Relaxed structures from a DFT study of the gas-phase abstraction WOF4 + SiH3 → WOF3 + SiH3F

They can include metastable forms and fragments. Learned potentials proposed many of the starting structures.

The products' complex (4 F, 3 H, 1 O, 1 Si and 1 W atoms, doublet), relaxed in ωB97X-D3(BJ):
10
pbc="F F F"
W -0.711 -1.198 0.735
F 0.603 -1.747 1.975
F -0.358 -1.093 -1.14
F -1.393 -2.942 0.59
F 0.631 0.563 0.59
O -2.023 -0.32 1.3
Si 0.779 1.504 -0.787
H 1.377 2.749 -0.267
H 1.682 0.783 -1.698
H -0.587 1.702 -1.297

The reactants' complex (4 F, 3 H, 1 O, 1 Si and 1 W atoms, doublet), relaxed in ωB97X-D3(BJ):
10
pbc="F F F"
W -0.104 -0.916 1.004
F 1.682 -0.437 1.17
F -1.799 -0.837 0.239
F 0.408 -1.957 -0.449
F -0.513 0.681 1.863
O -0.302 -2.049 2.218
Si 0.141 1.184 -1.296
H -0.255 0.442 -2.517
H -0.813 2.256 -0.922
H 1.555 1.632 -1.311
